DFT results

When MnVS4 (P2/m) is calculated with r2SCAN+rVV10, the work function of the layer is 6.00 eV, the net magnetisation M of the isolated layer is 4.01 μB per formula unit, the monolayer thickness t (top to bottom atomic plane) is 2.74 Å, the monolayer strain on release from the crystal is -0.5 %, the repeat distance per layer in the bulk is 5.59 Å and the nearest atom-pair distance across the interlayer gap is 3.46 Å. We ran r2SCAN+rVV10 on PaH$_2$Cl$_2$ (R-3m) and found that its work function of the layer is 4.69 eV, its net magnetisation M of the isolated layer is 1 μB per formula unit, its monolayer thickness t (top to bottom atomic plane) is 4.04 Å, its monolayer strain on release from the crystal is 0.0 % and its repeat distance per layer in the bulk is 7.00 Å. We ran r2SCAN+rVV10 on PtCrSe$_4$ (C2/m) and found that its work function of the layer is 5.89 eV, its monolayer thickness t (top to bottom atomic plane) is 2.96 Å, its monolayer strain on release from the crystal is -4.0 %, its repeat distance per layer in the bulk is 5.31 Å and its nearest atom-pair distance across the interlayer gap is 3.34 Å. When CrTeS$_4$ (P2/m) is calculated with r2SCAN+rVV10, the work function of the layer is 5.79 eV, the net magnetisation M of the isolated layer is 2.03 μB per formula unit, the monolayer thickness t (top to bottom atomic plane) is 2.89 Å, the repeat distance per layer in the bulk is 5.69 Å and the nearest atom-pair distance across the interlayer gap is 3.47 Å. We ran r2SCAN+rVV10 on Ta$_2$WS$_6$ (C2/m) and found that its work function of the layer is 5.58 eV, its monolayer thickness t (top to bottom atomic plane) is 3.23 Å, its repeat distance per layer in the bulk is 6.08 Å and its nearest atom-pair distance across the interlayer gap is 3.50 Å. We ran r2SCAN+U+rVV10 on GaVI$_4$ (P2/m) and found that its work function of the layer is 4.90 eV, its net magnetisation M of the isolated layer is 2.21 μB per formula unit, its monolayer thickness t (top to bottom atomic plane) is 3.33 Å, its repeat distance per layer in the bulk is 6.72 Å and its nearest atom-pair distance across the interlayer gap is 4.13 Å. We ran r2SCAN+rVV10 on MnSnSe$_4$ (P2/m) and found that its work function of the layer is 5.86 eV, its net magnetisation M of the isolated layer is 2.96 μB per formula unit, its monolayer thickness t (top to bottom atomic plane) is 3.04 Å, its repeat distance per layer in the bulk is 6.06 Å and its nearest atom-pair distance across the interlayer gap is 3.62 Å. When RhVTe$_4$ (P2/m) is calculated with r2SCAN+rVV10, the work function of the layer is 5.12 eV, the net magnetisation M of the isolated layer is 1.58 μB per formula unit, the monolayer thickness t (top to bottom atomic plane) is 3.37 Å, the repeat distance per layer in the bulk is 5.94 Å and the nearest atom-pair distance across the interlayer gap is 3.63 Å. We ran r2SCAN+rVV10 on Nb$_2$MoSe$_6$ (C2/m) and found that its work function of the layer is 5.45 eV, its monolayer thickness t (top to bottom atomic plane) is 3.56 Å, its repeat distance per layer in the bulk is 6.46 Å and its nearest atom-pair distance across the interlayer gap is 3.61 Å. We ran r2SCAN+rVV10 on ZrTe$_2$ (R-3m) and found that its work function of the layer is 4.97 eV, its monolayer thickness t (top to bottom atomic plane) is 3.53 Å, its monolayer strain on release from the crystal is 0.3 %, its repeat distance per layer in the bulk is 6.98 Å and its nearest atom-pair distance across the interlayer gap is 4.14 Å. We ran r2SCAN+rVV10 on GeIrTe4 (C2/m) and found that its work function of the layer is 5.22 eV, its monolayer thickness t (top to bottom atomic plane) is 3.24 Å, its repeat distance per layer in the bulk is 5.55 Å and its nearest atom-pair distance across the interlayer gap is 3.37 Å. We ran r2SCAN+rVV10 on LiBa$_2$N (P4$_2$/nmc) and found that its work function of the layer is 3.28 eV, its net magnetisation M of the isolated layer is 0.50 μB per formula unit, its monolayer thickness t (top to bottom atomic plane) is 6.70 Å, its monolayer strain on release from the crystal is 1.2 %, its repeat distance per layer in the bulk is 7.98 Å and its nearest atom-pair distance across the interlayer gap is 4.05 Å. When Mn$_2$VSe$_6$ (C2/m) is calculated with r2SCAN+rVV10, the work function of the layer is 5.56 eV, the net magnetisation M of the isolated layer is 7.19 μB per formula unit, the monolayer thickness t (top to bottom atomic plane) is 2.95 Å, the repeat distance per layer in the bulk is 6.05 Å and the nearest atom-pair distance across the interlayer gap is 3.69 Å. When PdIr3Se8 (C2/m) is calculated with r2SCAN+rVV10, the work function of the layer is 5.65 eV, the net magnetisation M of the isolated layer is 2.99 μB per formula unit, the monolayer thickness t (top to bottom atomic plane) is 2.72 Å, the monolayer strain on release from the crystal is -2.0 %, the repeat distance per layer in the bulk is 5.05 Å and the nearest atom-pair distance across the interlayer gap is 3.16 Å. When Hf$_2$TiTe$_6$ (C2/m) is calculated with r2SCAN+rVV10, the work function of the layer is 4.90 eV, the monolayer thickness t (top to bottom atomic plane) is 3.54 Å, the repeat distance per layer in the bulk is 6.95 Å and the nearest atom-pair distance across the interlayer gap is 4.10 Å. When LiSc3Br8 (R-3m) is calculated with r2SCAN+rVV10, the work function of the layer is 3.81 eV, the net magnetisation M of the isolated layer is 2 μB per formula unit, the monolayer thickness t (top to bottom atomic plane) is 3.26 Å, the monolayer strain on release from the crystal is 0.0 %, the repeat distance per layer in the bulk is 6.38 Å and the nearest atom-pair distance across the interlayer gap is 3.88 Å.